Calculated properties

| formula | symmetry | case | measured | method | remark | result |
|---|---|---|---|---|---|---|
| tetragonal Ba122 | #139 | - | - | PBE | doubtful | density of states within about 0.2 eV of the Fermi level 0.674 states/eV per atom |
| Pt | Im-3m | - | - | PBEsol | - | density of states within about 0.2 eV of the Fermi level 0.968 states/eV per atom; energy relative to the fcc structure 121.4 meV/atom |
| Co₆AgNi | #187 | - | - | revTPSS | - | density of states within about 0.2 eV of the Fermi level 0.701 states/eV per atom; spin polarisation near the Fermi level -60.14 %; largest spin moment on one atom 1.757 μB |
| dhcp palladium | - | - | - | r2SCAN | - | density of states within about 0.2 eV of the Fermi level 2.059 states/eV per atom |
| AgCuAl | #107 | under 16 GPa | - | LAK | - | density of states within about 0.2 eV of the Fermi level 0.185 states/eV per atom; mean Fermi velocity 12.12 10⁵ m/s |
| TaNb₄N₅ | #8 | under uniaxial strain of -3% in the [001] direction | - | r2SCAN | - | density of states within about 0.2 eV of the Fermi level 0.080 states/eV per atom; energy relative to the unstrained cell 20.76 meV/atom; uniaxial stress, positive in tension -20.43 GPa |
| Pt₃NiGeSi₃ | #6 | - | - | PBEsol | - | density of states within about 0.2 eV of the Fermi level 0.279 states/eV per atom |
| PtNiCu₂Al₄ | #47 | (001) biaxial strain, ε = +1% | - | PBEsol | - | density of states within about 0.2 eV of the Fermi level 0.246 states/eV per atom; energy relative to the unstrained cell 0.905 meV/atom; mean in-plane stress, positive in tension 1.132 GPa |
| LiHgB2C2 | P-3m1 | - | - | r2SCAN+rVV10 | - | density of states within about 0.2 eV of the Fermi level 0.226 states/eV per atom |
| Co₄HfNbSi₄ | #65 | (010) biaxial strain, ε = +1.6% | - | LDA | - | density of states within about 0.2 eV of the Fermi level 0.549 states/eV per atom; energy relative to the unstrained cell 7.689 meV/atom; mean in-plane stress, positive in tension 5.846 GPa |
| C2GeSi | C2/m | at 6 GPa | - | PBEsol | - | density of states within about 0.2 eV of the Fermi level 0.154 states/eV per atom |
| NiAs-type chromium antimonide | #194 | - | ordered moment 2.8 μB (NiAs type, for Cr, neutron diffraction) | LDA | - | density of states within about 0.2 eV of the Fermi level 0.553 states/eV per atom; mean Fermi velocity 4.704 10⁵ m/s; spin polarisation near the Fermi level 24.66 %; largest spin moment on one atom 2.955 μB |
| Ag₃Cu₃Sn₂ | #6 | (001) biaxial strain, ε = +1.6% | - | PBEsol | - | density of states within about 0.2 eV of the Fermi level 0.251 states/eV per atom; energy relative to the unstrained cell 1.512 meV/atom; mean in-plane stress, positive in tension 0.768 GPa |
| Pt2Si3 | P63/mmc | -2.25% biaxial strain in the (0001) plane | - | PBE | - | density of states within about 0.2 eV of the Fermi level 0.306 states/eV per atom; energy relative to the unstrained cell 16.08 meV/atom; mean in-plane stress, positive in tension -7.263 GPa |
| bct tin | #139 | initial space group I4/mmm | - | WC | - | density of states within about 0.2 eV of the Fermi level 0.549 states/eV per atom |
| Li₂PbIn | #225 | - | - | PBE | - | density of states within about 0.2 eV of the Fermi level 0.336 states/eV per atom; mean Fermi velocity 11.60 10⁵ m/s |
| Ti₃Al₅ | #47 | (001) biaxial strain, ε = +1.5% | - | PBE | - | density of states within about 0.2 eV of the Fermi level 0.604 states/eV per atom; energy relative to the unstrained cell 4.330 meV/atom; mean in-plane stress, positive in tension 2.958 GPa |
| CoCu | #10 | - | - | PBE | - | density of states within about 0.2 eV of the Fermi level 0.916 states/eV per atom; spin polarisation near the Fermi level -63.33 %; largest spin moment on one atom 1.675 μB |
| Sn₂Si₃Ge₅ | #160 | under uniaxial strain of -1.5% in the [11̄00] direction | - | PBE | - | density of states within about 0.2 eV of the Fermi level 0.070 states/eV per atom; energy relative to the unstrained cell 1.796 meV/atom; uniaxial stress, positive in tension -1.417 GPa |
| PdPtGeSi | Pm | -2% biaxial strain in the (001) plane | - | PBE | - | density of states within about 0.2 eV of the Fermi level 0.258 states/eV per atom |
| fluorite-type CoSi2 | Fm-3m | +1.6% biaxial strain in the (001) plane, other dimensions held | - | WC | - | density of states within about 0.2 eV of the Fermi level 0.354 states/eV per atom; mean Fermi velocity 7.303 10⁵ m/s |
| Ti₂ZnSn | #47 | - | - | PBEsol | - | density of states within about 0.2 eV of the Fermi level 0.764 states/eV per atom; mean Fermi velocity 3.233 10⁵ m/s; shear modulus (Hill average) 61.96 GPa; Young's modulus (Hill average) 158.2 GPa; Poisson's ratio (Hill average) 0.277; longitudinal speed of sound in a polycrystal 5.372 km/s |
| Ta₃Ga₂ | #127 | (110) biaxial strain, ε = -2% | - | PBE | - | density of states within about 0.2 eV of the Fermi level 0.318 states/eV per atom; energy relative to the unstrained cell 15.42 meV/atom; mean in-plane stress, positive in tension -7.362 GPa |
| HfMoS4 | P-6m2 | - | - | PBE+D3(BJ) | doubtful | density of states within about 0.2 eV of the Fermi level 0.144 states/eV per atom |